Relaxed structures from a DFT study of the reaction O-Sn(iPr)(NMe2)2* + NH3 → O-Sn(iPr)(NH2)(NMe2)* + HNMe2 (co-reactant's ligand exchange; following O-H* + Sn(iPr)(NMe2)3 → O-Sn(iPr)(NMe2)2* + HNMe2; the grafted Sn is bonded to one O of the surface) on α-cristobalite SiO2(101) with 4.9 single silanols per nm²

They can include metastable forms, forms that only their symmetry keeps from distorting, and reference structures, such as a clean host or a free molecule. Many lattices were held, and may come from another functional. Learned potentials proposed many of the starting structures, and made any amorphous part.

A slab (7 C, 34 H, 2 N, 64 O, 32 Si and 1 Sn atoms), relaxed in r2SCAN+rVV10 with the first 40 atoms held:
140
Lattice="12.8567 0 0 -2.0524 12.6918 0 0 0 25" pbc="T T F"
H 7.08 2.814 6
H 3.353 5.987 6
H -0.375 9.16 6
H 8.755 12.333 6
H 1.73 0.184 6.474
H 10.859 3.357 6.474
H 7.132 6.53 6.474
H 3.405 9.703 6.474
O 5.86 1.102 7.332
O 2.133 4.275 7.332
O 11.262 7.448 7.332
O 7.535 10.621 7.332
Si 6.589 2.542 7.355
Si 2.862 5.715 7.355
Si -0.866 8.888 7.355
Si 8.264 12.061 7.355
Si 2.254 0.295 7.843
O 9.267 0.518 7.774
Si 11.383 3.467 7.843
O 5.539 3.691 7.774
Si 7.656 6.64 7.843
O 1.812 6.864 7.774
Si 3.929 9.813 7.843
O 10.941 10.037 7.774
O 0 2.816 7.898
O 9.129 5.989 7.898
O 5.402 9.162 7.898
O 1.675 12.335 7.898
Si 5.232 0.017 8.345
O 2.383 1.84 8.29
Si 1.505 3.19 8.345
O 11.512 5.013 8.29
Si 10.634 6.363 8.345
O 7.785 8.186 8.29
Si 6.907 9.536 8.345
O 4.058 11.358 8.29
O 7.806 2.577 8.414
O 4.078 5.75 8.414
O 0.351 8.923 8.414
O 9.481 12.096 8.414
Si 10.776 11.239 8.845
Si 9.109 1.721 8.852
O 10.409 2.68 8.865
Si 5.376 4.888 8.855
O 6.68 5.845 8.867
Si 1.652 8.066 8.855
O 2.955 9.02 8.866
O -0.774 12.19 8.868
O 5.241 0.647 9.839
O 1.526 3.862 9.804
O 10.672 7.001 9.826
O 6.929 10.168 9.829
O 5.178 4.288 10.345
O 10.529 10.657 10.331
O 8.946 1.152 10.354
O 1.465 7.503 10.362
O 0.121 2.145 11.204
Si 0.873 3.582 11.242
O 9.198 5.33 11.215
O 5.485 8.496 11.246
O 1.757 11.649 11.221
Si 4.6 0.373 11.3
Si 9.992 6.742 11.259
Si 6.265 9.918 11.276
O -0.175 4.763 11.593
O 8.976 7.948 11.596
O 5.255 11.123 11.621
O 3.581 1.57 11.69
Si 11.053 10.846 11.847
Si 9.418 1.364 11.89
Si 5.655 4.493 11.881
Si 1.928 7.699 11.903
O -0.341 10.193 12.007
O 7.137 3.897 12.122
O 10.898 0.773 12.153
O 5.769 6.062 12.234
O 3.401 7.093 12.16
O -1.66 12.408 12.241
O 9.529 2.933 12.276
O 2.051 3.633 12.337
O 2.015 9.252 12.336
O 5.764 0.358 12.425
Si 12.456 1.122 12.357
Si 8.676 4.298 12.359
O 11.141 6.747 12.402
Si 4.959 7.45 12.374
O 7.434 9.922 12.397
Si 1.179 10.642 12.358
Si -0.39 5.883 12.743
Si 8.758 9.068 12.747
O 8.366 0.581 12.823
Si 3.326 2.737 12.79
O 0.876 6.887 12.839
O 10.024 10.074 12.835
Si 5.069 12.235 12.794
O 4.63 3.704 12.856
O -0.116 1.817 13.807
O 8.889 5.017 13.816
O 1.299 11.395 13.759
O 5.199 8.083 13.851
H 0.828 1.873 14.055
H 9.798 4.982 14.149
H 6.11 8.308 14.086
O 2.837 2.163 14.217
O -0.715 5.15 14.165
H 8.665 7.387 14.214
O 8.467 8.332 14.174
H -0.395 4.244 14.262
O 5.005 11.586 14.263
H 4.306 10.965 14.584
H -0.652 9.28 14.677
H -1.415 11.831 14.671
H 3.307 1.499 14.819
H 2.209 8.566 14.939
H 5.878 0.639 15.214
H 3.765 8.189 15.671
Sn 1.475 11.356 15.72
H 5.304 2.226 15.76
C 2.845 8.763 15.807
C -0.776 9.317 15.764
C -1.518 11.728 15.753
N 3.171 10.194 15.886
H 10.315 11.381 15.943
C 5.328 1.154 16
H 11.041 9.031 15.968
N 3.954 0.652 16.098
H 0.631 0.033 16.19
H -0.124 8.561 16.208
C -0.522 10.719 16.314
H 2.334 8.394 16.711
H 5.879 1.038 16.944
H 4.981 9.906 16.897
C 4.04 10.454 17.033
H 3.209 2.328 17.121
H 4.287 11.516 17.094
C 3.277 1.241 17.253
H 2.259 0.855 17.351
H -0.557 10.708 17.408
H 3.605 10.131 17.993
H 3.812 1.051 18.195

A slab (7 C, 34 H, 2 N, 64 O, 32 Si and 1 Sn atoms), relaxed in r2SCAN+rVV10 with the first 40 atoms held:
140
Lattice="12.8567 0 0 -2.0524 12.6918 0 0 0 27.5" pbc="T T F"
H 7.08 2.814 6
H 3.353 5.987 6
H -0.375 9.16 6
H 8.755 12.333 6
H 1.73 0.184 6.474
H 10.859 3.357 6.474
H 7.132 6.53 6.474
H 3.405 9.703 6.474
O 5.86 1.102 7.332
O 2.133 4.275 7.332
O 11.262 7.448 7.332
O 7.535 10.621 7.332
Si 6.589 2.542 7.355
Si 2.862 5.715 7.355
Si -0.866 8.888 7.355
Si 8.264 12.061 7.355
Si 2.254 0.295 7.843
O 9.267 0.518 7.773
Si 11.383 3.467 7.843
O 5.539 3.691 7.773
Si 7.656 6.64 7.843
O 1.812 6.864 7.773
Si 3.929 9.813 7.843
O 10.941 10.037 7.773
O 0 2.816 7.898
O 9.129 5.989 7.898
O 5.402 9.162 7.898
O 1.675 12.335 7.898
Si 5.232 0.017 8.345
O 2.383 1.84 8.29
Si 1.505 3.19 8.345
O 11.512 5.013 8.29
Si 10.634 6.363 8.345
O 7.785 8.186 8.29
Si 6.907 9.536 8.345
O 4.058 11.358 8.29
O 7.806 2.577 8.414
O 4.078 5.75 8.414
O 0.351 8.923 8.414
O 9.481 12.096 8.414
Si 10.776 11.239 8.846
Si 9.108 1.721 8.852
O 10.408 2.679 8.864
Si 5.376 4.888 8.855
O 6.68 5.845 8.867
Si 1.652 8.066 8.855
O 2.956 9.02 8.867
O -0.774 12.19 8.868
O 5.242 0.65 9.837
O 1.526 3.863 9.803
O 10.675 7.002 9.826
O 6.93 10.166 9.83
O 5.176 4.287 10.344
O 10.53 10.657 10.332
O 8.945 1.153 10.355
O 1.467 7.502 10.362
O 0.125 2.146 11.207
Si 0.876 3.583 11.243
O 9.205 5.33 11.217
O 1.762 11.649 11.211
Si 4.603 0.374 11.298
Si 9.998 6.742 11.26
O 5.49 8.495 11.253
Si 6.27 9.918 11.279
O -0.171 4.764 11.596
O 8.98 7.946 11.6
O 5.26 11.122 11.623
O 3.583 1.569 11.691
Si 11.056 10.847 11.846
Si 9.42 1.364 11.89
Si 5.657 4.49 11.879
Si 1.932 7.7 11.903
O -0.337 10.196 12.005
O 7.141 3.896 12.114
O 10.9 0.772 12.152
O 5.772 6.059 12.233
O 3.405 7.094 12.161
O -1.658 12.408 12.241
O 9.532 2.932 12.278
O 2.057 3.636 12.334
O 2.02 9.254 12.331
O 5.768 0.357 12.423
Si 12.458 1.121 12.358
Si 8.678 4.298 12.357
O 11.147 6.749 12.403
Si 4.963 7.447 12.377
O 7.441 9.923 12.398
Si 1.184 10.645 12.351
Si -0.384 5.884 12.746
Si 8.763 9.067 12.749
O 8.368 0.582 12.825
Si 3.329 2.737 12.79
O 0.881 6.89 12.841
O 10.03 10.072 12.837
Si 5.072 12.234 12.795
O 4.636 3.702 12.858
O 1.311 11.403 13.749
O -0.117 1.815 13.809
O 8.881 5.017 13.815
O 5.204 8.075 13.857
H 0.826 1.871 14.057
H 6.114 8.301 14.091
O 2.837 2.166 14.217
H 9.786 4.977 14.158
O -0.708 5.153 14.169
H 8.666 7.388 14.218
O 8.47 8.334 14.178
H -0.393 4.245 14.264
O 5.008 11.586 14.264
H -0.625 9.308 14.645
H 4.307 10.968 14.594
H -1.399 11.85 14.667
H 3.311 1.508 14.822
H 2.223 8.584 14.931
H 5.884 0.65 15.189
H 5.316 2.24 15.736
H 3.774 8.205 15.67
C -0.755 9.331 15.732
Sn 1.488 11.373 15.71
C -1.502 11.742 15.749
C 2.856 8.782 15.801
H 11.061 9.043 15.924
N 3.186 10.212 15.879
H 10.332 11.397 15.94
C 5.342 1.168 15.979
N 3.969 0.666 16.091
H 0.653 0.044 16.191
H -0.106 8.57 16.17
C -0.506 10.727 16.302
H 2.34 8.417 16.703
H 5.903 1.055 16.917
H 4.985 9.92 16.907
C 4.048 10.475 17.032
H 3.235 2.338 17.129
H 4.3 11.536 17.087
C 3.304 1.25 17.256
H 2.287 0.865 17.36
H -0.543 10.704 17.396
H 3.603 10.161 17.989
H 3.847 1.056 18.193

A slab (7 C, 37 H, 3 N, 64 O, 32 Si and 1 Sn atoms), relaxed in r2SCAN+rVV10 with the first 40 atoms held:
144
Lattice="12.8567 0 0 -2.0524 12.6918 0 0 0 27.5" pbc="T T F"
H 7.08 2.814 6
H 3.353 5.987 6
H -0.375 9.16 6
H 8.755 12.333 6
H 1.73 0.184 6.474
H 10.859 3.357 6.474
H 7.132 6.53 6.474
H 3.405 9.703 6.474
O 5.86 1.102 7.332
O 2.133 4.275 7.332
O 11.262 7.448 7.332
O 7.535 10.621 7.332
Si 6.589 2.542 7.355
Si 2.862 5.715 7.355
Si -0.866 8.888 7.355
Si 8.264 12.061 7.355
Si 2.254 0.295 7.843
O 9.267 0.518 7.773
Si 11.383 3.467 7.843
O 5.539 3.691 7.773
Si 7.656 6.64 7.843
O 1.812 6.864 7.773
Si 3.929 9.813 7.843
O 10.941 10.037 7.773
O 0 2.816 7.898
O 9.129 5.989 7.898
O 5.402 9.162 7.898
O 1.675 12.335 7.898
Si 5.232 0.017 8.345
O 2.383 1.84 8.29
Si 1.505 3.19 8.345
O 11.512 5.013 8.29
Si 10.634 6.363 8.345
O 7.785 8.186 8.29
Si 6.907 9.536 8.345
O 4.058 11.358 8.29
O 7.806 2.577 8.414
O 4.078 5.75 8.414
O 0.351 8.923 8.414
O 9.481 12.096 8.414
Si 9.105 1.721 8.851
O 10.408 2.677 8.864
Si 5.377 4.887 8.851
O 6.677 5.847 8.867
Si 1.654 8.068 8.857
O 2.956 9.021 8.866
Si 10.777 11.24 8.852
O -0.772 12.189 8.867
O 5.279 0.635 9.83
O 1.537 3.848 9.816
O 10.667 7.007 9.822
O 6.892 10.172 9.831
O 8.915 1.156 10.349
O 5.18 4.256 10.327
O 1.483 7.517 10.372
O 10.535 10.693 10.353
O 0.075 2.162 11.188
Si 0.854 3.583 11.245
O 9.142 5.387 11.218
Si 4.605 0.399 11.273
Si 9.973 6.777 11.254
O 5.434 8.573 11.315
Si 6.238 9.986 11.296
O 1.756 11.68 11.266
O 3.565 1.617 11.53
O -0.172 4.784 11.58
O 8.986 8.01 11.579
O 5.264 11.217 11.649
Si 9.38 1.402 11.881
Si 5.639 4.495 11.861
Si 1.908 7.728 11.922
Si 11.037 10.894 11.879
O 10.851 0.78 12.129
O 7.118 3.915 12.146
O 5.737 6.076 12.148
O -0.355 10.258 12.054
O 9.53 2.978 12.222
O 3.383 7.149 12.243
Si 12.396 1.156 12.349
O -1.69 12.457 12.288
O 5.734 0.46 12.425
O 2.008 3.591 12.38
Si 8.66 4.33 12.357
O 11.122 6.756 12.396
Si 4.959 7.464 12.401
O 1.978 9.282 12.36
O 7.429 9.98 12.393
Si 1.164 10.691 12.416
Si 3.329 2.707 12.701
Si -0.407 5.895 12.738
Si 8.74 9.113 12.742
O 8.322 0.679 12.848
O 4.589 3.719 12.827
O 0.854 6.902 12.84
Si 5.026 12.32 12.834
O 10.007 10.113 12.859
O -0.234 1.91 13.785
O 8.89 5.02 13.821
O 1.301 11.443 13.828
O 5.285 7.98 13.907
H 3.154 0.939 14.026
H 0.667 1.853 14.136
O 2.995 1.897 14.083
O -0.732 5.14 14.148
H 6.218 8.152 14.112
O 8.401 8.351 14.147
H -0.472 4.209 14.203
H 9.8 4.98 14.151
H 8.72 7.444 14.24
O 4.87 11.591 14.24
H 2.64 8.786 14.508
H 3.845 9.925 14.49
H -1.249 12.357 14.945
H -1.186 9.689 14.978
N 3.152 9.452 15.077
H 4.21 11.827 15.054
H -1.099 7.977 15.393
H 4.746 1.191 15.64
H 3.687 8.904 15.741
C -0.857 8.991 15.752
Sn 1.518 10.933 15.779
N 0.571 9.088 15.974
C -1.271 12.356 16.039
N 3.358 11.978 16.274
H 0.195 0.536 16.358
H 2.63 0.674 16.444
H -1.825 11.468 16.351
C 5.303 0.733 16.459
H 6.309 1.175 16.46
H 0.824 7.091 16.58
H -1.468 9.162 16.657
C 0.121 12.393 16.655
C 1.014 8.112 16.948
H 2.088 8.197 17.142
H 4.225 10.326 17.278
H 5.168 11.815 17.341
H 4.819 1.009 17.407
C 4.147 11.412 17.367
H 0.501 8.203 17.922
C 0.082 12.17 18.163
H -0.304 11.173 18.406
H 3.723 11.642 18.356
H 1.07 12.267 18.627
H 1.473 0.206 18.651

A slab (7 C, 37 H, 3 N, 64 O, 32 Si and 1 Sn atoms), relaxed in r2SCAN+rVV10 with the first 40 atoms held:
144
Lattice="12.8567 0 0 -2.0524 12.6918 0 0 0 27.5" pbc="T T F"
H 7.08 2.814 6
H 3.353 5.987 6
H -0.375 9.16 6
H 8.755 12.333 6
H 1.73 0.184 6.474
H 10.859 3.357 6.474
H 7.132 6.53 6.474
H 3.405 9.703 6.474
O 5.86 1.102 7.332
O 2.133 4.275 7.332
O 11.262 7.448 7.332
O 7.535 10.621 7.332
Si 6.589 2.542 7.355
Si 2.862 5.715 7.355
Si -0.866 8.888 7.355
Si 8.264 12.061 7.355
Si 2.254 0.295 7.843
O 9.267 0.518 7.773
Si 11.383 3.467 7.843
O 5.539 3.691 7.773
Si 7.656 6.64 7.843
O 1.812 6.864 7.773
Si 3.929 9.813 7.843
O 10.941 10.037 7.773
O 0 2.816 7.898
O 9.129 5.989 7.898
O 5.402 9.162 7.898
O 1.675 12.335 7.898
Si 5.232 0.017 8.345
O 2.383 1.84 8.29
Si 1.505 3.19 8.345
O 11.512 5.013 8.29
Si 10.634 6.363 8.345
O 7.785 8.186 8.29
Si 6.907 9.536 8.345
O 4.058 11.358 8.29
O 7.806 2.577 8.414
O 4.078 5.75 8.414
O 0.351 8.923 8.414
O 9.481 12.096 8.414
Si 5.377 4.887 8.85
Si 10.776 11.241 8.849
Si 9.106 1.72 8.852
O 10.408 2.678 8.862
O 6.677 5.846 8.866
Si 1.654 8.069 8.858
O 2.956 9.02 8.866
O -0.772 12.188 8.868
O 5.286 0.641 9.824
O 1.541 3.842 9.819
O 10.673 7.007 9.822
O 6.886 10.164 9.834
O 8.922 1.154 10.349
O 5.173 4.258 10.325
O 10.526 10.688 10.346
O 1.479 7.53 10.378
O 0.082 2.147 11.19
Si 0.861 3.568 11.247
O 9.141 5.376 11.196
Si 9.97 6.766 11.248
Si 4.63 0.395 11.273
O 5.434 8.576 11.338
Si 6.235 9.995 11.306
O 1.775 11.673 11.251
O 3.569 1.603 11.525
O -0.167 4.767 11.583
O 8.983 7.995 11.578
O 5.269 11.227 11.658
Si 9.377 1.396 11.885
Si 5.636 4.493 11.858
Si 1.901 7.727 11.93
Si 11.037 10.882 11.867
O -0.349 10.25 12.02
O 10.853 0.778 12.135
O 7.116 3.913 12.132
O 9.536 2.978 12.216
O 5.729 6.073 12.153
O 3.374 7.145 12.248
Si 12.398 1.141 12.35
Si 8.658 4.323 12.339
O -1.689 12.442 12.287
O 5.747 0.462 12.422
O 2.01 3.567 12.388
O 11.115 6.732 12.395
Si 4.95 7.461 12.409
O 1.979 9.282 12.382
O 7.438 9.973 12.393
Si 1.163 10.693 12.391
Si 3.339 2.689 12.697
Si -0.409 5.88 12.734
Si 8.743 9.101 12.739
O 4.589 3.713 12.824
O 0.843 6.897 12.838
O 8.322 0.688 12.853
O 10.018 10.095 12.853
Si 5.032 12.306 12.886
O -0.215 1.881 13.793
O 8.883 5.029 13.8
O 1.267 11.464 13.805
O 5.249 7.958 13.93
H 3.17 0.91 14
H 0.703 1.858 14.104
O 3.021 1.869 14.083
H 9.791 4.986 14.133
H 6.167 8.198 14.129
O 8.424 8.341 14.15
H -0.478 4.191 14.195
O -0.72 5.127 14.151
H 8.688 7.413 14.208
H 2.93 9.111 14.278
O 4.854 11.641 14.296
H 3.985 10.387 14.625
H -1.23 9.648 14.917
N 3.273 9.695 15.038
H -1.275 12.215 14.992
H -1.093 7.9 15.06
C -0.842 8.851 15.554
H 3.961 12.029 15.555
H 4.713 1.321 15.748
N 0.597 8.948 15.704
H 3.776 9.073 15.66
Sn 1.49 10.814 15.701
H 0.916 6.882 15.873
C -1.277 12.187 16.085
H 0.195 0.361 16.43
C 1.118 7.809 16.43
H -1.82 11.291 16.395
N 3.337 12.129 16.416
H 2.626 0.511 16.453
H -1.393 8.867 16.511
C 5.199 0.88 16.619
H 2.201 7.877 16.568
C 0.123 12.232 16.681
H 6.171 1.369 16.755
H 0.666 7.692 17.431
H 4.235 10.478 17.386
H 4.589 1.069 17.506
C 4.07 11.544 17.548
H 5.049 12.023 17.663
C 0.11 12.003 18.186
H -0.268 11.005 18.432
H 3.505 11.675 18.476
H 1.102 12.105 18.638
H 1.503 0.036 18.679

A slab (7 C, 37 H, 3 N, 64 O, 32 Si and 1 Sn atoms), relaxed in r2SCAN+rVV10 with the first 40 atoms held:
144
Lattice="12.8567 0 0 -2.0524 12.6918 0 0 0 27.5" pbc="T T F"
H 7.08 2.814 6
H 3.353 5.987 6
H -0.375 9.16 6
H 8.755 12.333 6
H 1.73 0.184 6.474
H 10.859 3.357 6.474
H 7.132 6.53 6.474
H 3.405 9.703 6.474
O 5.86 1.102 7.332
O 2.133 4.275 7.332
O 11.262 7.448 7.332
O 7.535 10.621 7.332
Si 6.589 2.542 7.355
Si 2.862 5.715 7.355
Si -0.866 8.888 7.355
Si 8.264 12.061 7.355
Si 2.254 0.295 7.843
O 9.267 0.518 7.773
Si 11.383 3.467 7.843
O 5.539 3.691 7.773
Si 7.656 6.64 7.843
O 1.812 6.864 7.773
Si 3.929 9.813 7.843
O 10.941 10.037 7.773
O 0 2.816 7.898
O 9.129 5.989 7.898
O 5.402 9.162 7.898
O 1.675 12.335 7.898
Si 5.232 0.017 8.345
O 2.383 1.84 8.29
Si 1.505 3.19 8.345
O 11.512 5.013 8.29
Si 10.634 6.363 8.345
O 7.785 8.186 8.29
Si 6.907 9.536 8.345
O 4.058 11.358 8.29
O 7.806 2.577 8.414
O 4.078 5.75 8.414
O 0.351 8.923 8.414
O 9.481 12.096 8.414
Si 9.109 1.723 8.846
Si 10.777 11.239 8.849
O 10.409 2.68 8.864
Si 5.377 4.89 8.854
O 6.68 5.847 8.867
Si 1.649 8.067 8.859
O 2.957 9.016 8.867
O -0.772 12.189 8.869
O 5.281 0.62 9.839
O 1.549 3.832 9.823
O 10.668 7.008 9.822
O 6.894 10.149 9.843
O 8.941 1.153 10.343
O 5.182 4.299 10.349
O 10.525 10.681 10.342
O 1.438 7.523 10.369
O 0.115 2.119 11.202
O 9.139 5.367 11.192
Si 9.969 6.756 11.246
Si 4.614 0.357 11.282
Si 0.876 3.549 11.254
O 5.443 8.533 11.334
Si 6.246 9.944 11.309
O 1.764 11.64 11.262
O 3.581 1.577 11.562
O -0.169 4.734 11.586
O 8.976 7.978 11.585
O 5.268 11.175 11.664
Si 9.413 1.405 11.87
Si 5.643 4.504 11.889
Si 1.888 7.699 11.919
Si 11.045 10.854 11.863
O -0.35 10.201 12.008
O 10.877 0.778 12.142
O 7.123 3.911 12.146
O 3.357 7.069 12.143
O 9.549 2.979 12.218
Si 8.666 4.323 12.346
O 5.735 6.072 12.257
O -1.671 12.41 12.292
O 5.741 0.394 12.439
Si 12.431 1.115 12.363
O 2.025 3.557 12.396
O 11.116 6.712 12.388
Si 4.899 7.446 12.41
O 1.998 9.246 12.375
O 7.427 9.936 12.416
Si 1.162 10.639 12.399
Si 3.349 2.678 12.722
Si -0.414 5.853 12.731
O 8.339 0.687 12.817
O 4.605 3.694 12.838
O 0.841 6.863 12.835
Si 8.748 9.075 12.756
O 10.009 10.086 12.843
Si 5.07 12.309 12.822
O -0.18 1.843 13.81
O 8.9 5.027 13.804
O 1.251 11.402 13.815
O 5.049 8.027 13.925
H 3.231 0.934 14.084
H 0.741 1.834 14.114
O 3.026 1.883 14.117
H 9.815 4.995 14.124
O -0.748 5.099 14.142
H -0.482 4.171 14.2
H 8.676 7.378 14.21
H 5.937 8.293 14.198
O 8.47 8.322 14.173
O 5.045 11.721 14.306
H -1.236 8.043 14.716
H 4.378 11.054 14.678
H -1.285 9.792 14.877
H 3.576 9.132 15.246
C -0.941 8.879 15.367
H -1.049 12.425 15.364
H 0.748 6.808 15.606
N 0.496 8.89 15.552
N 3.449 10.076 15.607
Sn 1.488 10.652 15.676
H 6.392 0.16 15.879
H 4.951 2.004 15.973
C 0.978 7.693 16.213
H 2.062 7.728 16.349
H 11.358 8.765 16.312
H 3.188 0.462 16.414
C -0.876 12.364 16.443
H 3.911 10.137 16.508
N 5.914 0.314 16.764
H -1.434 11.502 16.821
C 0.605 12.278 16.796
H 0.738 0.569 16.897
C 5.521 1.715 16.858
H 6.381 2.398 16.953
H 0.517 7.54 17.205
H 4.883 1.863 17.738
H 5.157 11.628 17.678
C 4.772 12.639 17.839
H 7.691 0.624 17.925
C 0.849 12.144 18.29
H 1.916 12.122 18.522
H 0.383 11.241 18.698
H 2.46 0.307 18.818
H 4.245 12.657 18.8

A slab (7 C, 37 H, 3 N, 64 O, 32 Si and 1 Sn atoms), relaxed in r2SCAN+rVV10 with the first 40 atoms held:
144
Lattice="12.8567 0 0 -2.0524 12.6918 0 0 0 27.5" pbc="T T F"
H 7.08 2.814 6
H 3.353 5.987 6
H -0.375 9.16 6
H 8.755 12.333 6
H 1.73 0.184 6.474
H 10.859 3.357 6.474
H 7.132 6.53 6.474
H 3.405 9.703 6.474
O 5.86 1.102 7.332
O 2.133 4.275 7.332
O 11.262 7.448 7.332
O 7.535 10.621 7.332
Si 6.589 2.542 7.355
Si 2.862 5.715 7.355
Si -0.866 8.888 7.355
Si 8.264 12.061 7.355
Si 2.254 0.295 7.843
O 9.267 0.518 7.773
Si 11.383 3.467 7.843
O 5.539 3.691 7.773
Si 7.656 6.64 7.843
O 1.812 6.864 7.773
Si 3.929 9.813 7.843
O 10.941 10.037 7.773
O 0 2.816 7.898
O 9.129 5.989 7.898
O 5.402 9.162 7.898
O 1.675 12.335 7.898
Si 5.232 0.017 8.345
O 2.383 1.84 8.29
Si 1.505 3.19 8.345
O 11.512 5.013 8.29
Si 10.634 6.363 8.345
O 7.785 8.186 8.29
Si 6.907 9.536 8.345
O 4.058 11.358 8.29
O 7.806 2.577 8.414
O 4.078 5.75 8.414
O 0.351 8.923 8.414
O 9.481 12.096 8.414
Si 1.647 8.065 8.847
Si 10.779 11.24 8.845
Si 9.109 1.721 8.85
O 10.409 2.679 8.864
Si 5.377 4.892 8.859
O 6.683 5.844 8.865
O 2.954 9.015 8.869
O -0.773 12.193 8.867
O 5.266 0.648 9.834
O 1.541 3.839 9.819
O 10.659 7.001 9.828
O 6.929 10.144 9.838
O 8.953 1.139 10.348
O 1.4 7.479 10.332
O 10.562 10.662 10.337
O 5.178 4.337 10.366
O 0.132 2.121 11.213
O 9.222 5.323 11.242
O 1.817 11.623 11.222
Si 4.639 0.357 11.293
Si 0.891 3.552 11.258
Si 10.008 6.736 11.276
O 5.508 8.485 11.309
Si 6.288 9.903 11.3
O -0.158 4.726 11.616
O 8.991 7.936 11.643
O 5.289 11.127 11.624
O 3.6 1.543 11.664
Si 1.935 7.638 11.847
Si -1.745 10.848 11.844
Si 9.44 1.352 11.877
Si 5.666 4.52 11.903
O 3.403 6.997 11.986
O -0.282 10.194 11.999
O 10.916 0.741 12.143
O 7.144 3.897 12.1
O 9.545 2.919 12.257
O 5.775 6.071 12.338
O 2.065 9.185 12.292
Si 1.256 10.591 12.343
O -1.609 12.406 12.256
O 5.795 0.37 12.424
Si 12.472 1.096 12.362
O 2.056 3.574 12.377
Si 8.683 4.281 12.368
O 11.179 6.738 12.395
Si 4.906 7.44 12.406
O 7.484 9.936 12.396
O 8.406 0.567 12.829
Si 3.364 2.703 12.769
Si -0.369 5.86 12.752
O 0.913 6.845 12.83
Si 8.811 9.088 12.765
O 10.077 10.092 12.834
Si 5.088 12.235 12.797
O 4.641 3.692 12.851
O -0.142 1.78 13.827
O 8.845 4.955 13.843
O 1.441 11.282 13.777
O 5.028 8.06 13.884
H 0.783 1.785 14.126
O 2.947 2.053 14.208
H 9.75 5.058 14.167
O -0.684 5.153 14.188
O 4.915 11.561 14.244
H -0.409 4.233 14.283
H 8.171 7.629 14.323
O 8.669 8.453 14.258
H 4.315 8.616 14.311
H -0.712 8.856 14.263
H 3.388 1.25 14.514
H 5.786 11.368 14.721
H 7.921 11.696 14.698
H -1.244 11.417 14.891
H 5.347 0.488 15.131
H 1.987 7.464 15.076
H 7.649 10.184 15.249
C -0.782 8.677 15.34
N 7.343 11.151 15.334
H 11.018 8.466 15.547
H -0.21 7.777 15.574
N 3.201 9.108 15.624
Sn 1.672 10.543 15.606
H 3.512 7.045 15.864
C 2.677 7.756 15.871
C -1.247 11.093 15.937
C -0.33 9.889 16.149
C 5.183 0.498 16.21
H 10.576 10.818 16.183
H 7.559 11.466 16.273
H 4.924 1.521 16.52
H 5.07 8.775 16.524
H 4.557 10.471 16.492
C 4.209 9.447 16.637
H -0.963 11.952 16.551
N 2.056 12.288 16.581
H 6.149 0.244 16.678
H 2.161 7.654 16.84
H -0.299 9.63 17.214
H 3.837 9.339 17.669
C 1.834 12.278 18.015
H 1.011 11.607 18.281
H 3.613 0.594 18.359
H 2.724 11.97 18.591
